First-principles data

chlorinated monoclinic HfO2(-111), with 2.3 terminal Cl and 6.9 bridging Cl per nm² by r²SCAN on r²SCAN+rVV10 geometries => high-frequency dielectric constant along the surface normal at the centre of a thin slab 4.6